Simulation summary

formula; symmetry; functional; remark; energy relative to the composition-weighted average of NaF and NaBr in their Fm-3m forms [meV/atom]
BrFNa₂; P4/mmm, No. 123; PET-OMAD-S (machine-learned potential); doubtful: the cell and its end members may not have kept one structure; 197.8